DFT results

When Cd3BeS2Te2 (No. 25) is calculated with HSE, the computed smallest valence-to-conduction band gap at the same k-point is 1.568 eV.
We ran HSE on Cu2SiSe3 (No. 9) (under biaxial strain of -2.4% in the (010) plane) and found that its computed smallest valence-to-conduction band gap at the same k-point is 1.599 eV and its direction-averaged hole mass mh (harmonic mean) is 0.356 m_0.
We ran DD-RSH-CAM on Bi2Si3O9 (No. 176) (under 6 GPa) and found that its computed smallest valence-to-conduction band gap at the same k-point is 6.328 eV.
We ran r²SCAN on ordered In0.2Ga0.2Al0.6P (No. 160) (under biaxial strain of +3.6% in the (0001) plane) and found that its computed smallest valence-to-conduction band gap at the same k-point is 1.400 eV.
When Ba3HfTi2O9 (No. 38) (under biaxial strain of -0.75% in the (010) plane) is calculated with HSE, the computed smallest valence-to-conduction band gap at the same k-point is 4.209 eV.
When Li2SiO3 (No. 36) (+1.2% axial strain in the [010] direction) is calculated with HSE06@PBE, the computed smallest valence-to-conduction band gap at the same k-point is 7.370 eV.
When RbYO2 (R-3m) (+1.12% shear strain between [11-20] and [1-100]) is calculated with HSE06@PBE, the computed smallest valence-to-conduction band gap at the same k-point is 5.468 eV.
When monoclinic benzene (C6H6) (No. 14) (under biaxial strain of +3% in the (001) plane) is calculated with rVV10, the computed smallest valence-to-conduction band gap at the same k-point is 4.111 eV.
When InRhF6 (No. 148) is calculated with DFT-LDA, the computed smallest valence-to-conduction band gap at the same k-point is 1.265 eV.
When C18H14O2Se2 (No. 2) (under biaxial strain of -0.75% in the (010) plane) is calculated with SCAN+rVV10, the computed smallest valence-to-conduction band gap at the same k-point is 1.094 eV.
When Cs2PdHgBr6 (I4/mmm) (-3% uniaxial strain along [100]) is calculated with evGW0@PBEsol, the computed smallest valence-to-conduction band gap at the same k-point is 2.540 eV.
When ordered Cd0.25Hg0.25Zn0.5Te (No. 8) (under biaxial strain of -1% in the (001) plane) is calculated with HSE06@PBE, the computed smallest valence-to-conduction band gap at the same k-point is 1.134 eV.